First-principles data

According to r²SCAN, Cr3FeNi12 (P4/mmm, tetragonal) has a total magnetic moment per atom of 0.9 μ_B/atom.